Calculated properties

a-In-Zn-O (cation ratio In:Zn = 1:2), O atom (bonded to 1 In and 3 Zn at 1.94 to 2.10 Å) (the lower in coupling of 2 such), defect-free, quenched sample 4
functional: HSE06 on r²SCAN geometries
remark: such values missed their lab check; a learned potential made the glass
C_Q(¹⁷O): -3.46 MHz

a-In-Zn-O (cation ratio In:Zn = 1:1), O atom (bonded to 2 In and 2 Zn; 3.35 Å from the defect) (the higher in coupling of 2 such) at an O vacancy (charge 0; the missing O was bonded to 1 In and 2 Zn; nearest metals Zn at 1.7 Å, In at 1.8 Å, Zn at 2.3 Å, Zn at 3.4 Å and Zn at 3.5 Å)
functional: HSE06 on r²SCAN geometries
remark: such values missed their lab check; a learned potential made the glass; the structure isn't a minimum in HSE06
C_Q(¹⁷O): 2.90 MHz

amorphous Ga-Zn oxide (Ga:Zn = 2:1), O atom (bonded to 2 Ga and 1 Zn; 3.45 Å from the defect) at an O vacancy (charge 0; the missing O was bonded to 2 Ga and 1 Zn; nearest metals Ga at 1.4 Å, Zn at 1.7 Å, Ga at 1.8 Å, Zn at 3.3 Å and Ga at 3.5 Å)
functional: LAK on r²SCAN geometries
remark: such values missed their lab check; a learned potential made the glass
C_Q(¹⁷O): 5.06 MHz

amorphous indium gallium zinc oxide with an atomic ratio of In:Ga:Zn = 1:1:2, O atom (bonded to 2 Ga and 1 Zn; 2.84 Å from the defect) at interstitial H (charge +1; as a hydroxyl; nearest metals Zn at 2.5 Å, Zn at 2.5 Å, In at 2.7 Å, In at 2.7 Å and In at 2.7 Å)
functional: HSE06 on r²SCAN geometries
remark: such values missed their lab check; a learned potential made the glass; includes a lasting rearrangement of the glass
C_Q(¹⁷O): 4.89 MHz

a-In-Zn-O (cation ratio In:Zn = 1:5), O atom (bonded to 4 Zn; 2.64 Å from the defect) at interstitial H (charge -1; as H on metal; nearest metals Zn at 1.7 Å, Zn at 1.7 Å, Zn at 2.1 Å, Zn at 2.6 Å and In at 3.1 Å)
functional: r²SCAN
remark: such values missed their lab check; a learned potential made the glass; usually not the lowest form at this charge
C_Q(¹⁷O): -1.32 MHz
ηQ: 0.70

amorphous indium gallium zinc oxide with an atomic ratio of In:Ga:Zn = 1:2:1, O atom (bonded to 2 In and 2 Zn; 3.98 Å from the defect) at interstitial H (charge -1; as a hydroxyl; nearest metals Zn at 2.2 Å, Ga at 2.2 Å, In at 2.7 Å, Zn at 2.8 Å and Ga at 3.1 Å)
functional: r²SCAN
remark: such values missed their lab check; a learned potential made the glass; metals trap two of the electrons, and in HSE06 such forms are almost never as stable as charge +1
C_Q(¹⁷O): -2.16 MHz
ηQ: 0.33

amorphous indium gallium zinc oxide with an atomic ratio of In:Ga:Zn = 2:3:1, O atom (bonded to 2 In, 1 Ga and 1 Zn; 2.67 Å from the defect) at interstitial H (charge -1; as a hydroxyl; nearest metals Ga at 2.1 Å, Ga at 2.3 Å, In at 2.4 Å, Zn at 2.7 Å and Zn at 3.2 Å)
functional: LAK on r²SCAN geometries
remark: such values missed their lab check; a learned potential made the glass; the structure isn't a minimum in HSE06; metals trap two of the electrons, and in HSE06 such forms are almost never as stable as charge +1
C_Q(¹⁷O): 3.25 MHz

amorphous In-Ga-Zn oxide (In:Ga:Zn = 4:1:1), O atom (bonded to 3 In and 1 Zn at 2.08 to 2.34 Å), defect-free, quenched sample 5
functional: HSE06 on r²SCAN geometries
remark: such values missed their lab check; a learned potential made the glass
C_Q(¹⁷O): -2.99 MHz

amorphous In-Ga-Zn oxide (In:Ga:Zn = 2:1:1), O atom (bonded to 3 In and 1 Zn; 3.49 Å from the defect) at interstitial H (charge -1; as a hydroxyl; nearest metals Zn at 2.4 Å, Zn at 2.4 Å, Ga at 2.8 Å, In at 2.9 Å and Ga at 3.0 Å)
functional: r²SCAN
remark: such values missed their lab check; a learned potential made the glass; it may ionize in a larger cell; metals trap two of the electrons, and in HSE06 such forms are almost never as stable as charge +1
C_Q(¹⁷O): -0.80 MHz
ηQ: 0.55

amorphous In-Ga oxide (In:Ga = 3:1), O atom (bonded to 3 In and 1 Ga; 3.21 Å from the defect) at interstitial H (charge -1; as H on metal; nearest metals In at 1.8 Å, In at 1.9 Å, In at 3.0 Å, In at 3.1 Å and In at 3.1 Å)
functional: r²SCAN
remark: such values missed their lab check; a learned potential made the glass; usually not the lowest form at this charge
C_Q(¹⁷O): 1.51 MHz
ηQ: 0.80

amorphous Ga-Zn oxide (Ga:Zn = 1:5), O atom (bonded to 4 Zn at 1.93 to 1.96 Å), defect-free, quenched sample 6
functional: HSE06 on r²SCAN geometries
remark: such values missed their lab check; a learned potential made the glass; the sign means little, as η is near 1
C_Q(¹⁷O): 1.50 MHz

amorphous In-Ga-Zn oxide (In:Ga:Zn = 2:1:2), O atom (bonded to 1 In, 1 Ga and 2 Zn; to 1 In and 2 Zn without the defect; 3.44 Å from the defect) at interstitial H (charge +1; as a hydroxyl; nearest metals Zn at 2.3 Å, Ga at 2.5 Å, Zn at 2.5 Å, In at 2.7 Å and Ga at 2.9 Å)
functional: LAK on r²SCAN geometries
remark: such values missed their lab check; a learned potential made the glass
C_Q(¹⁷O): 2.34 MHz

amorphous indium gallium zinc oxide with an atomic ratio of In:Ga:Zn = 1:3:2, O atom (bonded to 1 In, 1 Ga and 2 Zn at 1.88 to 2.13 Å), defect-free, quenched sample 6
functional: r²SCAN
remark: such values missed their lab check; a learned potential made the glass
C_Q(¹⁷O): 1.85 MHz
ηQ: 0.75

amorphous indium gallium zinc oxide with an atomic ratio of In:Ga:Zn = 3:1:2, O atom (bonded to 1 In, 1 Ga and 1 Zn; 3.18 Å from the defect) at an O vacancy holding one H (charge -1; as H on metal; the missing O was bonded to 1 In, 1 Ga and 2 Zn; nearest metals Ga at 2.0 Å, Zn at 2.1 Å, Zn at 2.1 Å, In at 2.5 Å and Ga at 3.3 Å)
functional: LAK on r²SCAN geometries
remark: such values missed their lab check; a learned potential made the glass; it may ionize in a larger cell; metals trap two of the electrons, and in HSE06 such forms are almost never as stable as charge +1
C_Q(¹⁷O): 4.22 MHz

amorphous In-Zn oxide (In:Zn = 5:1), O atom (bonded to 3 In and 1 Zn; to 3 In without the defect; 3.69 Å from the defect) at interstitial H (charge -1; as a hydroxyl; nearest metals Zn at 2.3 Å, Zn at 2.6 Å, In at 2.7 Å, In at 2.7 Å and In at 3.0 Å)
functional: r²SCAN
remark: such values missed their lab check; a learned potential made the glass; it may ionize in a larger cell; metals trap two of the electrons, and in HSE06 such forms are almost never as stable as charge +1; includes a lasting rearrangement of the glass
C_Q(¹⁷O): 4.20 MHz
ηQ: 0.34

amorphous In-Ga-Zn oxide (In:Ga:Zn = 10:1:1), O atom (bonded to 2 In and 1 Ga at 1.89 to 2.19 Å), defect-free, quenched sample 5
functional: r²SCAN
remark: such values missed their lab check; a learned potential made the glass
C_Q(¹⁷O): 4.97 MHz
ηQ: 0.38